{"compound": "Si3N4 (amorphous, surface NH2: 4.3 nm⁻², surface NH: 4.3 nm⁻²)", "system": "etch step (*N)2(*NH)Si(NH2) + HF(g) + H2O(g) → (*N)(*NH)SiF(NH2) + *NH + H2O(g) (HF breaking the Si-N back bond (to *N), with H2O as the proton's relay), initial coordination shell of the reacting Si: 4 N at 1.71, 1.71, 1.81 and 1.85 Å, scissile bond 1.81 Å, supercell area 1.16 nm²", "method": "HSE06-D3(BJ)//r²SCAN+rVV10", "remark": "r2SCAN+rVV10 missed its lab check on barriers; a lower path may exist; its edge-sharing tetrahedra may be unusually reactive; one patch of a glass that a learned potential made; one site of one small amorphous model; the surface is metastable, as it has a lower form", "activation barrier (from the adsorbed state) [eV]": 1.54, "transition-state energy (relative to the separated reactants) [eV]": -0.15, "reverse barrier (from the adsorbed products) [eV]": 1.55}
{"compound": "an As vacancy with added F near the interface of Al2O3 on As-terminated GaAs(001)", "system": "0.7 Å into the GaAs from interface 1, the upper As-terminated (001) face of GaAs against Al2O3", "method": "HISS", "remark": "one site in one model; a metastable level in HSE06; its depth differs with its charge; the same calculation in HSE06 missed its lab check", "transition level above valence band of GaAs (+2/+1) [eV]": 0.77}
{"compound": "tetragonal diplatinum silicide", "space_group": "I4/mmm", "system": "freestanding [100]-oriented nanowire, 0.45 nm in diameter,, 4 atoms per unit cell, composition Pt2Si2", "method": "r2SCAN meta-GGA", "remark": "this method missed its lab check on elements' work functions; counted from a Fermi level inside its gap", "work function [eV]": 5.12}
{"compound": "sapphire (aluminum oxide)", "system": "point defect Re_Al, spin magnetic moments of 2 and 3 μB in charge states +2 and +1, respectively", "method": "HSE06 + one-dimensional multiphonon theory", "remark": "depends on where the coupling is taken; such values missed their lab check badly, and real capture can be far faster", "direct multiphonon capture cross-section at 300 K (hole capture at charge +1) [cm²]": 2.1e-20, "direct multiphonon capture cross-section at 150 K (hole capture at charge +1) [cm²]": 2.4e-21, "direct multiphonon capture cross-section at 450 K (hole capture at charge +1) [cm²]": 6.9e-20, "direct multiphonon capture coefficient at 300 K (hole capture at charge +1) [cm³/s]": 1.7e-13, "activation energy of the capture cross-section near 300 K (hole capture at charge +1) [eV]": 0.08}
{"compound": "reaction 5 MoCl4(g) + 29/3 SiH3N(CH3)2(g) → Mo5Si3(s) + 20/3 SiHCl3(g) + 29/3 CH3NCH2(g) + 16 H2(g)", "method": "RPBE//rev-vdW-DF2", "remark": "this method missed its lab check, putting depositions too far uphill", "electronic reaction energy [eV]": -2.41, "reaction free energy with each gas at 1 bar (200 °C) [eV]": -14.03, "reaction free energy with each gas at 1 bar (300 °C) [eV]": -16.02, "reaction free energy with each gas at 1 bar (400 °C) [eV]": -18.04}
{"compound": "H at an interstitial site in amorphous In-Si oxide (In:Si = 14:1 at. ratio)", "system": "sample #1, 152 atoms", "method": "r²SCAN + transition-state theory", "remark": "a learned potential made the glass; not checked against measurements", "ratio of the proton's diffusivity to the deuteron's (at 100 °C)": 1.4, "ratio of the proton's diffusivity to the deuteron's (at 200 °C)": 1.4, "ratio of the proton's diffusivity to the deuteron's (at 300 °C)": 1.4, "ratio of the proton's diffusivity to the deuteron's (at 400 °C)": 1.4}
{"compound": "one iridium atom incorporated on the zirconium sublattice of ZrSi2 at 4.3 Å below the silicon-terminated (021) face", "system": "axes c < a < b", "method": "rev-vdW-DF2", "height of Ir above the clean surface's top atoms [Å]": -4.56, "displacement of Ir from the lattice site [Å]": 0.60, "distance from Ir to the nearest Si [Å]": 2.45, "Bader charge of Ir [e]": -1.27, "largest displacement of a host atom [Å]": 0.28}
{"compound": "AbC BcA-stacked PtSSe/HfS2 heterobilayer with PtSSe on top, ordered S-Pt-Se from the bottom", "system": "site letters run upward, cations lowercase and anions uppercase, layers constrained to equal in-plane lattice constants", "method": "DFT-LDA", "remark": "not checked against measurements", "energy relative to AbC AbC stacking [meV per unit cell]": 41.80, "interlayer spacing between the facing atomic planes [Å]": 2.894, "electrostatic potential step (vacuum above minus below) [mV]": 657.5, "interlayer shear mode of rigid layers [cm-1]": 11.8, "interlayer breathing mode of rigid layers [cm-1]": 29.8}
{"compound": "volume diffusion of P in BCC Mo", "method": "r2SCAN meta-GGA", "remark": "this method missed its lab check", "activation energy including any defect formation [eV]": 4.04}
{"compound": "gaseous IrCp", "system": "name: (cyclopentadienyl)iridium", "method": "binary-encounter-Bethe (BEB) theory on G0W0 levels//ωB97X-D3(BJ)", "remark": "not checked against measurements", "electron-impact ionization rate coefficient (Maxwellian electrons, kT = 2 eV) [m³/s]": 2.3e-15, "electron-impact ionization rate coefficient (Maxwellian electrons, kT = 3 eV) [m³/s]": 1.1e-14, "electron-impact ionization rate coefficient (Maxwellian electrons, kT = 5 eV) [m³/s]": 4.9e-14, "electron-impact ionization rate coefficient (Maxwellian electrons, kT = 10 eV) [m³/s]": 1.9e-13}
{"compound": "α-cristobalite SiO2(101) with a single-silanol surface concentration of 4.9 × 10¹⁴ cm⁻²", "system": "reaction O-BMe2* + NH3 → O-BMe(NH2)* + CH4 (co-reactant's ligand exchange; following O-H* + BMe3 → O-BMe2* + CH4; the grafted B is bonded to one O of the surface), simulation cell of area 1.63 nm²", "method": "transition-state theory on HSE06-D3(BJ)//r²SCAN+rVV10 with a ωB97M-V cluster correction", "remark": "r2SCAN+rVV10 missed its lab check on barriers", "log10 of the rate of crossing the barrier in s⁻¹ (from the gas at 1 Torr, per free site, 100 °C)": -11.5, "log10 of the rate of crossing the barrier in s⁻¹ (from the gas at 1 Torr, per free site, 200 °C)": -9.3, "log10 of the rate of crossing the barrier in s⁻¹ (from the gas at 1 Torr, per free site, 300 °C)": -7.8, "log10 of the rate of crossing the barrier in s⁻¹ (from the gas at 1 Torr, per free site, 400 °C)": -6.7, "log10 of the rate constant of crossing the barrier in s⁻¹ (from the adsorbed state, 100 °C)": -10.8, "log10 of the rate constant of crossing the barrier in s⁻¹ (from the adsorbed state, 200 °C)": -6.1}
{"compound": "InGaZnO4 (R3m) with Br on 2.78% of the O sites (1.4×10²¹ cm⁻³)", "system": "crystal with Ga and Zn in separate layers, periodic array of neutral dopants, site beside 1 Ga and 3 Zn, at the undoped r2SCAN lattice, site symmetry m, no spin-orbit coupling", "method": "r2SCAN meta-GGA", "remark": "not checked against measurements", "Fermi level above the conduction band edge (undoped host with as many electrons in jellium) [eV]": 1.344}
{"compound": "rock salt ZnO with Na on 8.33% of the cation sites and Al on 8.33% of the cation sites", "system": "stress-free, one quasi-random Zn40Na4Al4O48 cell", "method": "r²SCAN+rVV10", "volume per cation site [Å³]": 19.19}
{"compound": "monoclinic hafnia", "system": "nearest-neighbor Ti_Hf–C_O pair, charge +1, spin 1/2, on the O site with 3 Hf at a mean 2.08 Å, about C1 symmetry, nucleus: Hf with 7 O at 2.02 to 2.34 Å, 3.12 Å from the atom with the most spin", "method": "HSE06 hybrid DFT", "remark": "this charge is never the stable one", "net spin on the atom (in its Voronoi cell) [electrons]": 0.014, "net s spin on the atom (in its PAW sphere) [electrons]": 0.001, "net p spin on the atom (in its PAW sphere) [electrons]": 0.001, "net d spin on the atom (in its PAW sphere) [electrons]": 0.012}
{"compound": "single Fe adatom at a close-packed step of fcc Co(100)", "method": "transition-state theory on RPBE", "remark": "the same calculation in r2SCAN+rVV10 missed its lab check on barriers", "rate per path of hopping on the terrace (25 °C) [s⁻¹]": 280, "rate per path of hopping on the terrace (100 °C) [s⁻¹]": 29000, "rate per path of hopping on the terrace (250 °C) [s⁻¹]": 5.8e+06, "rate per path of hopping on the terrace (400 °C) [s⁻¹]": 1.1e+08}
{"compound": "θ-TaN(0001), with a full layer of NH in the places of the next N", "system": "band of the antisymmetric Ta-N stretch of NH bonded to three Ta (the lower in wavenumber of 2 such; 17 modes per cell), simulation cell of 0.9 nm²", "method": "r²SCAN+rVV10", "remark": "such values missed their lab check in r2SCAN+rVV10; an idealized termination; less sure, as it couples to atoms that were held", "harmonic wavenumber of the band's lowest mode [cm-1]": 422, "harmonic wavenumber of the band's highest mode [cm-1]": 466}